Relaxed structures from a DFT study of interstitial O at the threading edge (a-type) dislocation in GaN (P63mc)

They can include metastable forms and reference structures, such as a clean host or a free molecule. Learned potentials proposed many of the starting structures, and made any amorphous part.

The defect in the perfect supercell (Ga336N336O, charge +2, net moment 1.2 μB), relaxed in r2SCAN:
673
Lattice="17.5099 -19.2996 0 20.6935 19.2996 0 0 0 10.3674" pbc="T T T"
Ga 19.102 -14.661 0.012
Ga 15.872 -14.624 0.006
Ga 22.332 -14.622 0.007
Ga 14.309 -11.915 0.001
Ga 17.507 -11.917 0.005
Ga 20.698 -11.916 0.005
Ga 23.896 -11.913 0.002
Ga 19.102 -9.17 0
Ga 1.592 -1.207 0.022
Ga 6.405 1.845 0
Ga 34.984 1.844 -0.001
Ga 7.973 4.608 0.002
Ga 33.416 4.605 0.001
Ga 17.261 -17.25 0.136
Ga 3.434 2.051 0.137
N 11.141 -11.943 1.949
N 9.55 -9.189 1.946
N 12.73 -9.181 1.949
N 25.474 -9.18 1.95
N 7.958 -6.434 1.944
N 11.14 -6.428 1.947
N 14.324 -6.426 1.948
N 17.509 -6.424 1.949
N 20.695 -6.424 1.95
N 23.88 -6.425 1.948
N 27.065 -6.427 1.947
N 30.247 -6.432 1.945
N 6.365 -3.678 1.942
N 9.548 -3.673 1.946
N 12.732 -3.672 1.947
N 15.916 -3.671 1.948
N 19.102 -3.67 1.948
N 22.287 -3.671 1.948
N 25.472 -3.672 1.947
N 28.656 -3.674 1.946
N 31.839 -3.676 1.945
N 1.592 -0.923 1.925
N 4.777 -0.913 1.944
N 7.957 -0.916 1.95
N 11.14 -0.916 1.948
N 14.324 -0.916 1.947
N 17.509 -0.916 1.947
N 20.694 -0.917 1.947
N 23.879 -0.918 1.946
N 27.064 -0.918 1.946
N 30.248 -0.918 1.947
N 33.43 -0.918 1.948
N 36.611 -0.915 1.943
N 12.733 1.84 1.948
N 15.917 1.838 1.947
N 19.101 1.837 1.946
N 22.286 1.836 1.946
N 25.471 1.837 1.946
N 28.655 1.838 1.946
N 31.836 1.84 1.949
N 11.143 4.599 1.949
N 14.325 4.595 1.947
N 17.509 4.592 1.946
N 20.694 4.59 1.945
N 23.878 4.59 1.945
N 27.063 4.592 1.946
N 30.245 4.596 1.948
N 15.917 7.348 1.945
N 19.101 7.345 1.944
N 22.286 7.344 1.943
N 25.47 7.345 1.944
N 28.653 7.349 1.946
N 9.554 7.359 1.95
N 12.735 7.353 1.947
N 11.145 10.113 1.947
N 14.327 10.108 1.945
N 17.509 10.1 1.943
N 20.693 10.097 1.942
N 23.878 10.098 1.942
N 27.062 10.102 1.944
N 15.919 12.863 1.943
N 19.1 12.853 1.941
N 22.285 12.851 1.938
N 25.471 12.854 1.941
N 17.512 15.62 1.942
N 20.692 15.606 1.934
N 23.879 15.607 1.935
N 17.464 -17.422 2.022
N 15.908 -14.68 1.96
N 19.102 -14.69 1.964
N 22.297 -14.679 1.96
N 14.319 -11.932 1.953
N 17.508 -11.933 1.957
N 20.697 -11.932 1.958
N 23.885 -11.931 1.954
N 15.916 -9.179 1.951
N 19.102 -9.178 1.953
N 22.288 -9.179 1.952
N 6.375 1.846 1.952
N 9.553 1.843 1.95
N 35.013 1.844 1.951
N 3.231 1.878 2.023
N 7.962 4.604 1.954
N 33.426 4.602 1.953
Ga 1.592 0.938 2.542
Ga 14.319 -15.613 2.596
Ga 17.5 -15.566 2.632
Ga 20.704 -15.566 2.633
Ga 12.73 -12.857 2.591
Ga 15.909 -12.838 2.6
Ga 19.102 -12.838 2.599
Ga 22.295 -12.837 2.601
Ga 11.141 -10.104 2.587
Ga 14.322 -10.093 2.591
Ga 17.509 -10.09 2.593
Ga 20.696 -10.09 2.593
Ga 23.883 -10.091 2.592
Ga 27.064 -10.102 2.588
Ga 9.551 -7.351 2.585
Ga 12.732 -7.343 2.587
Ga 15.916 -7.34 2.589
Ga 19.102 -7.338 2.59
Ga 22.288 -7.339 2.589
Ga 25.473 -7.342 2.588
Ga 28.655 -7.348 2.586
Ga 4.783 -4.611 2.581
Ga 7.961 -4.598 2.583
Ga 11.142 -4.591 2.586
Ga 14.324 -4.588 2.587
Ga 17.509 -4.586 2.588
Ga 20.694 -4.586 2.588
Ga 23.879 -4.587 2.587
Ga 27.064 -4.59 2.586
Ga 30.246 -4.595 2.585
Ga 3.203 -1.857 2.572
Ga 6.373 -1.845 2.585
Ga 9.552 -1.837 2.587
Ga 12.733 -1.834 2.587
Ga 15.917 -1.833 2.587
Ga 19.101 -1.833 2.587
Ga 22.287 -1.833 2.586
Ga 25.471 -1.834 2.586
Ga 28.655 -1.837 2.586
Ga 31.835 -1.84 2.586
Ga 35.014 -1.846 2.584
Ga 4.811 0.91 2.621
Ga 7.97 0.921 2.593
Ga 11.145 0.921 2.588
Ga 14.326 0.922 2.587
Ga 17.509 0.921 2.586
Ga 20.694 0.921 2.586
Ga 23.879 0.92 2.585
Ga 27.062 0.92 2.586
Ga 30.243 0.919 2.587
Ga 33.418 0.919 2.592
Ga 36.577 0.908 2.62
Ga 6.376 3.688 2.597
Ga 9.555 3.682 2.591
Ga 12.735 3.678 2.587
Ga 15.917 3.676 2.586
Ga 19.101 3.675 2.585
Ga 22.286 3.674 2.584
Ga 25.47 3.674 2.585
Ga 28.653 3.676 2.586
Ga 31.833 3.679 2.59
Ga 7.965 6.444 2.592
Ga 11.145 6.438 2.588
Ga 14.326 6.433 2.586
Ga 17.509 6.429 2.584
Ga 20.693 6.428 2.583
Ga 23.878 6.428 2.583
Ga 27.062 6.43 2.584
Ga 30.244 6.434 2.587
Ga 12.735 9.192 2.586
Ga 15.916 9.185 2.584
Ga 19.1 9.181 2.582
Ga 22.286 9.18 2.581
Ga 25.471 9.182 2.582
Ga 28.654 9.187 2.584
Ga 14.326 11.945 2.583
Ga 17.506 11.937 2.582
Ga 20.692 11.933 2.58
Ga 23.879 11.933 2.58
Ga 27.065 11.938 2.583
Ga 15.917 14.699 2.582
Ga 19.095 14.687 2.581
Ga 22.285 14.685 2.576
Ga 20.675 17.442 2.572
N 14.328 -15.621 4.549
N 12.735 -12.862 4.543
N 11.144 -10.107 4.54
N 14.325 -10.099 4.543
N 17.51 -10.097 4.545
N 20.695 -10.096 4.546
N 23.879 -10.097 4.544
N 27.061 -10.105 4.541
N 9.552 -7.352 4.537
N 12.733 -7.346 4.54
N 15.917 -7.343 4.541
N 19.102 -7.341 4.542
N 22.287 -7.342 4.542
N 25.471 -7.344 4.54
N 28.654 -7.35 4.538
N 4.782 -4.609 4.532
N 7.96 -4.597 4.536
N 11.141 -4.592 4.538
N 14.325 -4.589 4.54
N 17.509 -4.587 4.54
N 20.694 -4.587 4.54
N 23.879 -4.589 4.539
N 27.063 -4.591 4.538
N 30.246 -4.595 4.537
N 3.202 -1.859 4.512
N 6.367 -1.841 4.538
N 9.549 -1.836 4.54
N 12.732 -1.834 4.539
N 15.916 -1.833 4.539
N 19.101 -1.833 4.539
N 22.286 -1.834 4.539
N 25.471 -1.835 4.538
N 28.656 -1.837 4.538
N 31.839 -1.839 4.538
N 35.02 -1.843 4.537
N 1.592 0.914 4.518
N 7.959 0.922 4.545
N 11.141 0.921 4.541
N 14.324 0.921 4.539
N 17.509 0.921 4.538
N 20.694 0.92 4.538
N 23.879 0.92 4.538
N 27.063 0.919 4.538
N 30.247 0.919 4.539
N 33.429 0.919 4.544
N 9.55 3.679 4.543
N 12.732 3.677 4.54
N 15.916 3.676 4.538
N 19.101 3.674 4.537
N 22.286 3.674 4.537
N 25.471 3.674 4.537
N 28.656 3.675 4.539
N 31.839 3.677 4.542
N 7.96 6.439 4.545
N 11.142 6.435 4.541
N 14.324 6.432 4.538
N 17.508 6.429 4.537
N 20.693 6.428 4.536
N 23.879 6.428 4.536
N 27.064 6.429 4.537
N 30.247 6.432 4.539
N 12.734 9.19 4.538
N 15.915 9.185 4.536
N 19.1 9.182 4.534
N 22.286 9.181 4.534
N 25.471 9.183 4.535
N 28.656 9.186 4.537
N 14.326 11.945 4.536
N 17.506 11.938 4.534
N 20.692 11.936 4.532
N 23.879 11.936 4.532
N 27.065 11.939 4.535
N 15.918 14.7 4.535
N 19.096 14.69 4.531
N 22.286 14.69 4.527
N 20.677 17.44 4.511
N 17.51 -15.598 4.568
N 20.695 -15.597 4.569
N 15.916 -12.853 4.551
N 19.102 -12.852 4.552
N 22.288 -12.852 4.552
N 4.788 0.914 4.559
N 36.6 0.912 4.558
N 6.367 3.68 4.55
Ga 17.496 -17.448 5.143
Ga 1.592 -0.966 5.098
Ga 3.198 1.852 5.144
Ga 15.906 -14.685 5.195
Ga 19.102 -14.679 5.207
Ga 22.299 -14.684 5.196
Ga 11.141 -11.944 5.18
Ga 14.32 -11.933 5.184
Ga 17.508 -11.93 5.188
Ga 20.696 -11.929 5.188
Ga 23.885 -11.932 5.184
Ga 9.551 -9.19 5.177
Ga 12.731 -9.182 5.18
Ga 15.916 -9.178 5.182
Ga 19.102 -9.176 5.183
Ga 22.288 -9.177 5.183
Ga 25.473 -9.18 5.181
Ga 7.96 -6.437 5.175
Ga 11.141 -6.43 5.178
Ga 14.325 -6.426 5.179
Ga 17.509 -6.424 5.18
Ga 20.695 -6.424 5.18
Ga 23.88 -6.425 5.18
Ga 27.064 -6.428 5.178
Ga 30.246 -6.433 5.176
Ga 6.37 -3.683 5.174
Ga 9.551 -3.676 5.177
Ga 12.733 -3.672 5.178
Ga 15.917 -3.671 5.179
Ga 19.102 -3.67 5.179
Ga 22.287 -3.671 5.179
Ga 25.471 -3.673 5.178
Ga 28.655 -3.675 5.177
Ga 31.837 -3.679 5.176
Ga 4.78 -0.93 5.181
Ga 7.961 -0.92 5.179
Ga 11.142 -0.917 5.179
Ga 14.325 -0.917 5.178
Ga 17.509 -0.917 5.178
Ga 20.694 -0.917 5.178
Ga 23.879 -0.918 5.178
Ga 27.063 -0.919 5.177
Ga 30.246 -0.92 5.178
Ga 33.427 -0.922 5.178
Ga 36.608 -0.931 5.18
Ga 6.379 1.845 5.194
Ga 9.555 1.842 5.181
Ga 12.734 1.84 5.179
Ga 15.917 1.838 5.178
Ga 19.101 1.837 5.177
Ga 22.286 1.836 5.177
Ga 25.471 1.836 5.177
Ga 28.654 1.837 5.178
Ga 31.833 1.839 5.18
Ga 35.01 1.843 5.193
Ga 7.964 4.603 5.184
Ga 11.144 4.598 5.18
Ga 14.325 4.594 5.178
Ga 17.509 4.592 5.177
Ga 20.694 4.59 5.176
Ga 23.879 4.59 5.176
Ga 27.062 4.592 5.177
Ga 30.244 4.595 5.179
Ga 33.424 4.601 5.183
Ga 15.917 7.347 5.176
Ga 19.101 7.344 5.175
Ga 22.286 7.343 5.174
Ga 25.471 7.345 5.175
Ga 28.654 7.349 5.177
Ga 9.554 7.359 5.181
Ga 12.735 7.353 5.178
Ga 11.145 10.112 5.178
Ga 14.326 10.107 5.176
Ga 17.508 10.099 5.174
Ga 20.693 10.096 5.173
Ga 23.878 10.097 5.173
Ga 27.063 10.101 5.174
Ga 19.099 12.849 5.17
Ga 22.286 12.848 5.169
Ga 15.917 12.86 5.174
Ga 25.472 12.85 5.171
Ga 17.508 15.614 5.173
Ga 20.69 15.598 5.163
Ga 23.882 15.598 5.163
N 1.592 -1.008 7.033
N 17.507 -17.449 7.112
N 15.915 -14.693 7.145
N 22.289 -14.692 7.146
N 11.142 -11.944 7.133
N 14.322 -11.936 7.135
N 17.51 -11.935 7.14
N 20.694 -11.934 7.141
N 23.882 -11.935 7.136
N 9.55 -9.19 7.13
N 12.731 -9.182 7.132
N 15.916 -9.18 7.135
N 19.102 -9.179 7.136
N 22.288 -9.18 7.135
N 25.473 -9.181 7.133
N 7.958 -6.435 7.128
N 11.14 -6.429 7.13
N 14.324 -6.426 7.132
N 17.509 -6.425 7.133
N 20.695 -6.425 7.133
N 23.88 -6.426 7.132
N 27.064 -6.428 7.13
N 30.247 -6.432 7.129
N 6.366 -3.678 7.128
N 9.548 -3.674 7.13
N 12.732 -3.672 7.131
N 15.916 -3.671 7.131
N 19.102 -3.671 7.132
N 22.287 -3.671 7.131
N 25.472 -3.672 7.13
N 28.656 -3.674 7.13
N 31.839 -3.677 7.128
N 4.768 -0.92 7.137
N 7.954 -0.917 7.132
N 11.139 -0.916 7.132
N 14.323 -0.916 7.131
N 17.509 -0.917 7.131
N 20.694 -0.917 7.13
N 23.88 -0.918 7.13
N 27.065 -0.918 7.13
N 30.249 -0.918 7.13
N 33.433 -0.92 7.131
N 36.619 -0.921 7.136
N 6.362 1.843 7.148
N 9.548 1.842 7.134
N 12.732 1.84 7.132
N 15.916 1.838 7.13
N 19.101 1.837 7.13
N 22.287 1.836 7.129
N 25.472 1.836 7.129
N 28.656 1.837 7.13
N 31.84 1.839 7.133
N 35.026 1.841 7.146
N 3.187 1.851 7.113
N 7.959 4.601 7.138
N 11.142 4.598 7.133
N 14.325 4.594 7.13
N 17.509 4.591 7.129
N 20.694 4.59 7.128
N 23.879 4.59 7.128
N 27.063 4.592 7.129
N 30.247 4.595 7.132
N 33.429 4.6 7.136
N 15.917 7.347 7.128
N 19.101 7.344 7.127
N 22.286 7.343 7.127
N 25.471 7.344 7.127
N 28.654 7.348 7.129
N 9.553 7.358 7.134
N 12.734 7.353 7.131
N 11.145 10.113 7.131
N 14.327 10.107 7.129
N 17.508 10.098 7.126
N 20.693 10.095 7.125
N 23.878 10.096 7.125
N 27.063 10.1 7.127
N 19.098 12.847 7.122
N 22.286 12.845 7.121
N 25.473 12.848 7.123
N 15.919 12.863 7.127
N 17.511 15.62 7.127
N 20.689 15.591 7.114
N 23.882 15.592 7.115
N 19.102 -14.692 7.159
Ga 1.592 0.855 7.491
Ga 3.19 -1.877 7.74
Ga 20.688 17.421 7.74
Ga 14.322 -15.615 7.779
Ga 17.507 -15.607 7.775
Ga 20.698 -15.606 7.775
Ga 12.732 -12.859 7.774
Ga 15.913 -12.845 7.774
Ga 19.102 -12.842 7.785
Ga 22.291 -12.844 7.775
Ga 11.142 -10.105 7.77
Ga 14.323 -10.095 7.773
Ga 17.509 -10.092 7.776
Ga 20.695 -10.091 7.776
Ga 23.882 -10.094 7.773
Ga 27.063 -10.102 7.772
Ga 9.551 -7.352 7.768
Ga 12.732 -7.344 7.77
Ga 15.917 -7.34 7.772
Ga 19.102 -7.339 7.773
Ga 22.287 -7.34 7.773
Ga 25.472 -7.342 7.771
Ga 28.654 -7.349 7.769
Ga 4.785 -4.619 7.758
Ga 7.961 -4.598 7.767
Ga 11.142 -4.592 7.769
Ga 14.325 -4.588 7.771
Ga 17.509 -4.586 7.771
Ga 20.694 -4.586 7.771
Ga 23.88 -4.588 7.771
Ga 27.064 -4.59 7.769
Ga 30.246 -4.595 7.768
Ga 6.369 -1.843 7.77
Ga 9.55 -1.838 7.77
Ga 12.733 -1.834 7.77
Ga 15.916 -1.833 7.77
Ga 19.101 -1.833 7.77
Ga 22.287 -1.833 7.77
Ga 25.472 -1.834 7.769
Ga 28.655 -1.837 7.769
Ga 31.837 -1.84 7.768
Ga 35.019 -1.845 7.769
Ga 4.769 0.92 7.765
Ga 7.962 0.919 7.77
Ga 11.143 0.921 7.771
Ga 14.325 0.921 7.77
Ga 17.509 0.921 7.769
Ga 20.694 0.921 7.769
Ga 23.879 0.92 7.769
Ga 27.063 0.92 7.769
Ga 30.245 0.919 7.769
Ga 33.425 0.917 7.769
Ga 36.619 0.919 7.764
Ga 6.373 3.687 7.78
Ga 9.553 3.681 7.773
Ga 12.734 3.678 7.771
Ga 15.917 3.676 7.769
Ga 19.101 3.675 7.768
Ga 22.286 3.674 7.768
Ga 25.471 3.674 7.768
Ga 28.654 3.675 7.769
Ga 31.835 3.678 7.772
Ga 7.963 6.443 7.775
Ga 11.144 6.437 7.771
Ga 14.325 6.432 7.769
Ga 17.508 6.429 7.768
Ga 20.693 6.427 7.767
Ga 23.878 6.427 7.767
Ga 27.063 6.429 7.768
Ga 30.245 6.433 7.77
Ga 12.735 9.191 7.769
Ga 15.915 9.184 7.767
Ga 19.1 9.18 7.765
Ga 22.286 9.179 7.764
Ga 25.471 9.181 7.766
Ga 28.655 9.186 7.768
Ga 14.326 11.945 7.767
Ga 17.505 11.934 7.764
Ga 20.691 11.93 7.762
Ga 23.88 11.93 7.762
Ga 27.066 11.935 7.765
Ga 15.916 14.699 7.766
Ga 19.092 14.68 7.758
Ga 22.285 14.677 7.755
N 1.592 0.422 9.369
N 14.323 -15.615 9.735
N 17.471 -15.53 9.734
N 20.734 -15.53 9.735
N 12.733 -12.859 9.727
N 15.905 -12.816 9.726
N 19.102 -12.837 9.737
N 22.3 -12.814 9.727
N 11.143 -10.105 9.723
N 14.321 -10.087 9.725
N 17.51 -10.088 9.728
N 20.695 -10.088 9.729
N 23.884 -10.086 9.726
N 27.063 -10.103 9.724
N 9.552 -7.352 9.721
N 12.732 -7.342 9.723
N 15.917 -7.339 9.725
N 19.102 -7.337 9.726
N 22.287 -7.338 9.725
N 25.473 -7.34 9.723
N 28.654 -7.349 9.722
N 4.8 -4.633 9.711
N 7.962 -4.596 9.72
N 11.142 -4.59 9.722
N 14.325 -4.587 9.723
N 17.509 -4.586 9.724
N 20.694 -4.586 9.724
N 23.879 -4.587 9.723
N 27.064 -4.589 9.722
N 30.245 -4.595 9.721
N 3.226 -1.926 9.702
N 6.364 -1.836 9.723
N 9.549 -1.836 9.723
N 12.732 -1.834 9.723
N 15.916 -1.833 9.723
N 19.101 -1.832 9.723
N 22.287 -1.833 9.722
N 25.472 -1.834 9.722
N 28.656 -1.836 9.722
N 31.839 -1.839 9.722
N 35.024 -1.837 9.722
N 4.763 0.929 9.732
N 7.965 0.917 9.724
N 11.143 0.921 9.724
N 14.325 0.921 9.723
N 17.509 0.921 9.722
N 20.694 0.92 9.722
N 23.879 0.92 9.721
N 27.063 0.919 9.722
N 30.246 0.918 9.722
N 33.424 0.915 9.723
N 36.626 0.927 9.731
N 6.372 3.687 9.736
N 9.552 3.679 9.726
N 12.733 3.677 9.723
N 15.916 3.675 9.722
N 19.101 3.674 9.721
N 22.286 3.673 9.72
N 25.471 3.674 9.721
N 28.655 3.674 9.722
N 31.836 3.676 9.725
N 7.962 6.443 9.728
N 11.143 6.436 9.724
N 14.324 6.431 9.722
N 17.508 6.428 9.72
N 20.693 6.427 9.719
N 23.879 6.427 9.719
N 27.064 6.428 9.72
N 30.247 6.432 9.723
N 12.734 9.19 9.722
N 15.913 9.182 9.719
N 19.099 9.18 9.718
N 22.286 9.179 9.717
N 25.473 9.18 9.718
N 28.657 9.184 9.72
N 14.325 11.945 9.72
N 17.5 11.929 9.716
N 20.689 11.929 9.715
N 23.882 11.929 9.715
N 27.071 11.931 9.717
N 15.916 14.701 9.719
N 19.078 14.665 9.71
N 22.286 14.673 9.711
N 20.652 17.372 9.702
O 19.103 -17.776 10.155
Ga 11.138 -11.942 10.363
Ga 9.55 -9.19 10.361
Ga 12.728 -9.176 10.364
Ga 15.915 -9.173 10.366
Ga 22.29 -9.172 10.366
Ga 25.477 -9.174 10.364
Ga 7.961 -6.437 10.358
Ga 11.141 -6.428 10.361
Ga 14.324 -6.424 10.363
Ga 17.509 -6.422 10.364
Ga 20.695 -6.421 10.364
Ga 23.88 -6.423 10.363
Ga 27.065 -6.426 10.362
Ga 30.245 -6.433 10.36
Ga 6.372 -3.684 10.357
Ga 9.552 -3.676 10.361
Ga 12.733 -3.672 10.362
Ga 15.917 -3.67 10.362
Ga 19.102 -3.669 10.363
Ga 22.287 -3.67 10.362
Ga 25.472 -3.672 10.362
Ga 28.655 -3.674 10.361
Ga 31.835 -3.679 10.36
Ga 4.772 -0.931 10.363
Ga 7.962 -0.922 10.365
Ga 11.142 -0.918 10.363
Ga 14.325 -0.916 10.362
Ga 17.509 -0.916 10.362
Ga 20.694 -0.917 10.361
Ga 23.879 -0.918 10.361
Ga 27.063 -0.919 10.361
Ga 30.246 -0.92 10.361
Ga 33.426 -0.925 10.363
Ga 36.616 -0.933 10.362
Ga 9.56 1.842 10.365
Ga 12.736 1.839 10.363
Ga 15.917 1.838 10.362
Ga 19.101 1.837 10.361
Ga 22.286 1.836 10.36
Ga 25.471 1.836 10.361
Ga 28.653 1.837 10.361
Ga 31.829 1.839 10.364
Ga 11.146 4.599 10.364
Ga 14.326 4.594 10.362
Ga 17.509 4.591 10.36
Ga 20.694 4.589 10.36
Ga 23.878 4.59 10.36
Ga 27.062 4.591 10.36
Ga 30.242 4.595 10.363
Ga 15.916 7.346 10.36
Ga 19.1 7.342 10.359
Ga 22.286 7.341 10.358
Ga 25.471 7.343 10.359
Ga 28.654 7.348 10.361
Ga 9.557 7.361 10.365
Ga 12.736 7.353 10.362
Ga 11.145 10.113 10.362
Ga 14.326 10.106 10.36
Ga 17.505 10.094 10.358
Ga 20.692 10.091 10.356
Ga 23.879 10.091 10.357
Ga 27.065 10.096 10.359
Ga 19.09 12.833 10.356
Ga 22.286 12.833 10.353
Ga 25.48 12.834 10.357
Ga 15.916 12.86 10.357
Ga 20.667 15.542 10.351
Ga 23.904 15.542 10.352
Ga 17.506 15.614 10.356
